Simulation summary

r2SCAN+rVV10 run on β-Si3N4(10-10) with 4.5 NH2 and 4.5 NH per nm², after adsorbing 0.8 HF per nm², 1.32 nm² cell finished: avg. Bader partial charge prior to modification, surface N binding 1 added H = -1.57 e, mean Bader charge of surface N bonded to 1 added H, after modification = -1.12 e